First-principles data

Pb2InI5 (I4/mcm) by r²SCAN shifted to the HSE06 gap with spin–orbit coupling -> zero-frequency electronic refractive index 2.79, clamped-ion dielectric permittivity ε(∞) 7.79, 589 nm refractive index 3.35, birefringence Δn at long wavelengths 0.065, Δn(589 nm) 0.046, energy at which direct absorption first reaches 1 per micrometre 2.23 eV
Ba2NbVO6 (No. 139) by r²SCAN+U shifted to the HSE06 gap -> zero-frequency electronic refractive index 2.25, clamped-ion dielectric permittivity ε(∞) 5.08, 589 nm refractive index 2.35, birefringence Δn at long wavelengths 0.015, Δn(589 nm) 0.010, energy at which direct absorption first reaches 1 per micrometre 3.64 eV
protactinium(IV) fluoride (PaF4) (No. 114) by r²SCAN shifted to the HSE06 gap -> zero-frequency electronic refractive index 1.64, clamped-ion dielectric permittivity ε(∞) 2.69, 589 nm refractive index 1.67, birefringence Δn at long wavelengths 0.027, Δn(589 nm) 0.035, reciprocal dispersive power 21
Ca2CoWO6 (No. 14) by r²SCAN+U shifted to the HSE06 gap -> zero-frequency electronic refractive index 2.15, clamped-ion dielectric permittivity ε(∞) 4.63, 589 nm refractive index 2.23, birefringence Δn at long wavelengths 0.030, Δn(589 nm) 0.037, reciprocal dispersive power 20
KPaPd2Sb2 (No. 164) by r²SCAN shifted to the HSE06 gap with spin–orbit coupling -> zero-frequency electronic refractive index 4.44, clamped-ion dielectric permittivity ε(∞) 19.7, 589 nm refractive index 3.14, birefringence Δn at long wavelengths 1.302, Δn(589 nm) 0.459, energy at which direct absorption first reaches 1 per micrometre 0.73 eV
Ce2Te4O11Cl2 (P-1) by r²SCAN shifted to the HSE06 gap -> zero-frequency electronic refractive index 2.06, clamped-ion dielectric permittivity ε(∞) 4.25, 589 nm refractive index 2.17, birefringence Δn at long wavelengths 0.178, Δn(589 nm) 0.221, reciprocal dispersive power 11
BiGeSbO6 (No. 163) by r²SCAN shifted to the HSE06 gap with spin–orbit coupling -> zero-frequency electronic refractive index 2.14, clamped-ion dielectric permittivity ε(∞) 4.57, 589 nm refractive index 2.22, birefringence Δn at long wavelengths 0.013, Δn(589 nm) 0.021, reciprocal dispersive power 19
RbAlMo2O8 (P-3m1) by r²SCAN shifted to the HSE06 gap -> zero-frequency electronic refractive index 1.83, clamped-ion dielectric permittivity ε(∞) 3.34, 589 nm refractive index 1.87, birefringence Δn at long wavelengths 0.037, Δn(589 nm) 0.038, reciprocal dispersive power 30
RbTl2MnCl5 (No. 140) by r²SCAN+U+rVV10 shifted to the HSE06 gap -> zero-frequency electronic refractive index 1.92, clamped-ion dielectric permittivity ε(∞) 3.70, 589 nm refractive index 1.98, birefringence Δn at long wavelengths 0.037, Δn(589 nm) 0.046, reciprocal dispersive power 23
Tl2ZnSnTe4 (I-42m) by r²SCAN+rVV10 shifted to the HSE06 gap -> zero-frequency electronic refractive index 3.49, clamped-ion dielectric permittivity ε(∞) 12.2, 589 nm refractive index 4.57, birefringence Δn at long wavelengths 0.228, Δn(589 nm) 1.213, energy at which direct absorption first reaches 1 per micrometre 1.29 eV
Sc4OsCl4 (C2/c) by r²SCAN shifted to the HSE06 gap -> zero-frequency electronic refractive index 2.88, clamped-ion dielectric permittivity ε(∞) 8.29, 589 nm refractive index 3.86, birefringence Δn at long wavelengths 0.114, Δn(589 nm) 0.887, energy at which direct absorption first reaches 1 per micrometre 1.59 eV
C18H18N4O8S2Zn (P-1) by r²SCAN+rVV10 shifted to the HSE06 gap -> zero-frequency electronic refractive index 1.88, clamped-ion dielectric permittivity ε(∞) 3.53, 589 nm refractive index 1.96, birefringence Δn at long wavelengths 0.513, Δn(589 nm) 0.624, reciprocal dispersive power 14